First-principles data

Compound & Space group & Method & Remark & Result \\
\hline
PrPtSn & F-43m & DFT-r2SCAN & 4f levels left out & calculated energy band gap 0.00 eV \\
CuOSi & C2 & DFT-r2SCAN & - & atomic volume 12.8 A^3/atom \\